{"compound": "barium lead tantalum oxide BaPbTa₂O₆", "space_group": "P4/mmm, tetragonal", "method": "vdW-DF3-opt1", "density of states within about 0.2 eV of the Fermi energy [states/eV per atom]": 0.346}
{"compound": "Hf₂NbMo₃ intermetallic", "space_group": "R3̄m, rhombohedral", "system": "under biaxial strain of -1% in the (0001) plane", "method": "PET-MAD-S 1.6 (machine-learned potential)", "average volume per atom [Å3/atom]": 18.1}
{"compound": "Hf₃Br₂Cl₄", "space_group": "P3m1, trigonal", "method": "r2SCAN+D3(BJ)", "hole effective mass (harmonic mean over directions) [m_0]": 0.568}
{"compound": "niobium metal (Nb)", "space_group": "R3̄m, rhombohedral", "method": "GGA-PBEsol", "density of states within about 0.2 eV of the Fermi energy [states/eV per atom]": 1.338, "⟨v_F⟩ [10⁵ m/s]": 4.479}
{"compound": "Hg₃BeSeTe₃", "space_group": "Amm2, orthorhombic", "method": "HSE", "calculated smallest direct gap [eV]": 0.510, "median energy of optical excitations [eV]": 3.854}
{"compound": "SbNSe", "space_group": "P2₁/c, monoclinic", "system": "under biaxial strain of +2% in the (001) plane", "method": "optB88-vdW", "calculated band-gap energy [eV]": 1.03}
{"compound": "Sr₂TeSeV₄O₁₆", "space_group": "C2/m, monoclinic", "system": "+1.5% uniaxial deformation along [100], cell otherwise fixed", "method": "MACE-MPA-0+D3(BJ) (machine-learned potential)", "elastic strain energy [meV per atom]": 0.730, "σ (uniaxial, tension positive) [GPa]": 1.003}
{"compound": "LaYbH2O4", "space_group": "Pm", "method": "GGA-PBEsol", "remark": "4f levels left out", "median energy of optical excitations [eV]": 9.456}
{"compound": "cesium vanadium chloride CsVCl₆", "space_group": "F4̄3m, cubic", "method": "MS-B86bl", "relative total energy (R3̄m phase taken as zero) [meV per atom]": -15.71}
{"compound": "indium gallium yttrium nitride In₂GaYN₄", "space_group": "Amm2, orthorhombic", "method": "PET-OMat-S (machine-learned potential)", "lowest ω_opt(Γ) (< 0 if imaginary) [1/cm]": 84.12}
{"compound": "CoNi₄Cu₄In₃ intermetallic", "space_group": "P3m1, trigonal", "system": "at 3 gigapascals", "method": "HISS", "remark": "doubtful", "average volume per atom [Å3/atom]": 13.2}
{"compound": "Cu2MnHfS4", "space_group": "I-42m", "system": "+2% biaxial strain in the (010) plane", "method": "r²SCAN", "average volume per atom [Å3/atom]": 20.6}
{"compound": "AuCuIn₂Bi₄ intermetallic", "space_group": "P3m1, trigonal", "system": "under biaxial strain of +0.5% in the (0001) plane", "method": "PET-OMat-S (machine-learned potential)", "elastic strain energy [meV per atom]": 0.178, "average in-plane stress (tensile positive) [GPa]": 0.212}
{"compound": "InSbSe₃", "space_group": "P3m1, trigonal", "method": "MACE-MPA-0+D3(BJ) (machine-learned potential)", "average volume per atom [Å3/atom]": 26.0}
{"compound": "Zr2MnIr2CuAl2", "space_group": "Fmm2", "system": "+0.75% biaxial strain in the (100) plane", "method": "r²SCAN", "a [angstrom]": 8.659, "length of lattice vector b [angstrom]": 8.861, "c-axis length [angstrom]": 12.76, "density [g/cm³]": 10.03, "mean nearest-neighbour distance [angstrom]": 2.654, "smallest first-neighbour distance of iridium [angstrom]": 2.657}
{"compound": "h-BN", "space_group": "P63/mmc", "system": "+1% uniaxial strain along [1-100]", "method": "rev-vdW-DF2", "remark": "doubtful", "hole effective mass (harmonic mean over directions) [m_0]": 0.971}
{"compound": "MnP-type molybdenum monoarsenide", "system": "under biaxial strain of +1% in the (001) plane", "method": "LDA", "density of states within about 0.2 eV of the Fermi energy [states/eV per atom]": 0.609}
{"compound": "Ti2TaVN2", "space_group": "P4mm", "system": "-1.5% biaxial strain in the (100) plane", "method": "r2SCAN+rVV10", "average volume per atom [Å3/atom]": 11.7}
{"compound": "Sr₃BaSeTe₃", "space_group": "Amm2, orthorhombic", "method": "HSE", "calculated smallest direct gap [eV]": 2.462, "hole effective mass (harmonic mean over directions) [m_0]": 0.395}
{"compound": "Pb₂SeBr₂", "space_group": "R3̄m, rhombohedral", "method": "HSE", "calculated band-gap energy [eV]": 2.03}
{"compound": "Ag₂AsOF₅", "space_group": "Imm2, orthorhombic", "method": "AM05", "electron effective mass m* [m_0]": 0.59}
{"compound": "Ir₂In₅ intermetallic", "space_group": "C2/c, monoclinic", "method": "PET-OMat-S (machine-learned potential)", "E_f [eV/atom]": -0.15}
{"compound": "TiCoIrCu", "space_group": "P4222", "system": "on the lattice of TiCoIrAl", "method": "r2SCAN+rVV10", "remark": "doubtful", "density of states within about 0.4 eV of the Fermi energy [states/eV per atom]": 0.699, "electron spin polarization in an energy window around E_F [%]": -40.20, "max. atomic spin moment m_s [Bohr magnetons]": 1.707}
{"compound": "Ac₂SeTeF₂", "space_group": "P3̄m1, trigonal", "method": "HSE", "C33 [GPa]": 106.7, "C44 [GPa]": 41.42, "Poisson's ratio (Voigt–Reuss–Hill average)": 0.271, "polycrystalline longitudinal sound velocity [km/s]": 4.047, "transverse sound velocity v_t of the polycrystalline aggregate [km/s]": 2.269, "Debye characteristic temperature from elastic data [K]": 258.3}